Computed values

When Cu2Al (space group I4/mmm) (on the lattice of Ni2Al) is calculated with LAK, the electronic density of states near the Fermi level (within about 0.2 eV) is 0.222 states/eV per atom and the mean magnitude of the group velocity on the Fermi surface is 11.71 10⁵ m/s. When LaNi$_{4}$Al (space group Cmmm) is calculated with BLYP, the electronic density of states near the Fermi level (within about 0.2 eV) is 0.456 states/eV per atom.